* originally bare cubic-phase TaN(100) in which 7.8 N per nm² were replaced by 2 O apiece, periodic surface cell, 0.77 nm² in area: r2SCAN+rVV10 (remark: a rebuilt layer, which a real surface needn't reach; r2SCAN+rVV10's magnetism here may be an artefact; the slab may be too thin; the starting surface has a lower form) mean Bader charge before the modification (surface Ta bonded to 1 O of the added atoms) 1.65 e, mean Bader charge after the modification (surface Ta bonded to 1 O of the added atoms) 1.70 e, mean length of the intact back bonds to N before the modification (surface Ta bonded to 1 O of the added atoms) 2.222 Å, mean length of the intact back bonds to N after the modification (surface Ta bonded to 1 O of the added atoms) 2.228 Å
* (001) surface of anatase TiO$_2$, initially clean, following adsorption of 3.1 HCl nm⁻², periodic surface cell, 1.28 nm² in area: r2SCAN+rVV10 (remark: a rebuilt layer, which a real surface needn't reach; the starting surface has a lower form) mean Bader charge before the modification (surface Ti bonded to 1 Cl of the added atoms) 2.29 e, mean Bader charge after the modification (surface Ti bonded to 1 Cl of the added atoms) 2.29 e, mean length of the intact back bonds to O before the modification (surface Ti bonded to 1 Cl of the added atoms) 1.954 Å, mean length of the intact back bonds to O after the modification (surface Ti bonded to 1 Cl of the added atoms) 1.920 Å
* a rearranged form of bare C54-TiSi2(001), after adsorbing 7.7 Br per nm², 1.57 nm² cell: r2SCAN+rVV10 (remark: a rebuilt layer, which a real surface needn't reach) mean Bader charge before the modification (surface Si bonded to 1 Br of the added atoms) -0.56 e, mean Bader charge after the modification (surface Si bonded to 1 Br of the added atoms) 0.02 e, mean length of the intact back bonds to Si, Ti before the modification (surface Si bonded to 1 Br of the added atoms) 2.565 Å, mean length of the intact back bonds to Si, Ti after the modification (surface Si bonded to 1 Br of the added atoms) 2.658 Å
* initially bare GaN(10-10), after replacing 2 N by 3 O at 4.1 places per nm², periodic surface cell, 0.99 nm² in area: r2SCAN+rVV10 mean Bader charge before the modification (surface Ga bonded to 2 O of the added atoms) 1.65 e, mean Bader charge after the modification (surface Ga bonded to 2 O of the added atoms) 1.80 e, mean length of the intact back bonds to N before the modification (surface Ga bonded to 2 O of the added atoms) 1.943 Å, mean length of the intact back bonds to N after the modification (surface Ga bonded to 2 O of the added atoms) 1.912 Å